Computed values

Compound & Symmetry & Case & Functional & Remark & Three-axis-averaged transverse orbital Δρ/ρ(0) at Bℓ = 100 T nm (ℓ the mean free path) [%] & Three-axis-averaged transverse orbital Δρ/ρ(0) at Bℓ = 1000 T nm (ℓ the mean free path) [%] & Longitudinal orbital MR (three-axis average, field × mean free path = 100 T nm) [%] & Longitudinal orbital MR (three-axis average, field × mean free path = 1000 T nm) [%] \\
\hline
Ti2Ni-type RhHf2 & - & r2SCAN structure & LAK + Boltzmann transport with a constant mean free path & not checked against measurements & 2.5 & 45 & 0.58 & 6.8 \\
tetragonal Mo5Si3 & I4/mcm, tetragonal & r2SCAN structure & r2SCAN+SOC + Boltzmann transport with a constant mean free path & not checked against measurements & 2.0 & 54 & 0.92 & 15 \\